First-principles data

## CdLi2GeO4 (Pmn21)
DFT-r2SCAN results
number of 4d electrons per cadmium atom in filled states: 9.9
normalized first moment of the occupied Cd 4d projected density of states about the VBM: -5.99 eV
number of 4s electrons per germanium atom in filled states: 0.5
normalized first moment of the occupied Ge 4s projected density of states about the VBM: -6.09 eV
number of 4p electrons per germanium atom in filled states: 1.0
normalized first moment of the occupied Ge 4p projected density of states about the VBM: -3.17 eV

## C18H10N2SSe (Pmn21)
r²SCAN+rVV10 shifted to the HSE06 gap results
photon energy at which the direct absorption coefficient reaches 1 μm⁻¹: 2.93 eV
computed offset of the absorption onset above the band gap: 0.03 eV
photon energy at which the direct absorption coefficient reaches 10 μm⁻¹: 3.34 eV
direct optical absorption coefficient α at λ = 589 nm: 0.00 per μm
photovoltaic efficiency limit of a 0.5 μm film from direct optical transitions: 5.2 %

## Cr8VTa3 (P3m1)
DFT-r2SCAN results
imaginary part of the interband dielectric function at 0.5 eV: 84
imaginary part of the interband dielectric function at 0.75 eV: 58
imaginary part of the interband dielectric function at 1 eV: 38
imaginary part of the interband dielectric function at 1.25 eV: 35
imaginary part of the interband dielectric function at 1.5 eV: 37
imaginary part of the interband dielectric function at 2 eV: 40

## YMgAgZn (F-43m)
DFT-r2SCAN results
average Bader volume per Y atom: 16.3 Å^3
average Bader volume per Mg atom: 7.0 Å^3
average Bader volume per Ag atom: 30.8 Å^3
average Bader volume per Zn atom: 27.3 Å^3

## CmPO4 (P21/c)
DFT-r2SCAN results
hole mass 11° off the bc-plane normal: 6.4 m0
hole effective mass along b: 16 m0
mh at 11° to [001]: 17 m0

## MnNa2KBr6 (P1)
r²SCAN+U+rVV10 results
net magnetization: 0.16 T

## SnNb14Ta (P4/mmm)
DFT-r2SCAN results
free-carrier plasma frequency: 5.21 eV
RMS Fermi velocity: 4.01 ×10⁵ m/s
ρ0λ product: 7.84 ×10⁻¹⁶ Ω m²
minimum plasma frequency: 5.21 eV
Drude plasma energy (maximum over directions): 5.22 eV
best-axis ρλ: 7.66 ×10⁻¹⁶ Ω m²

## Sc3Pd2Ga4 (C2/m)
DFT-r2SCAN results
unscreened free-carrier plasma energy ħω_p: 3.24 eV
lowest principal unscreened plasma frequency: 2.75 eV
ħω of the lowest plasmon: 13.93 eV
negative of the ratio of the real to the imaginary part of the permittivity at 633 nm: 0.15
solar absorptivity of the opaque material: 44 %
daylight transmittance of a 10 nm film: 32 %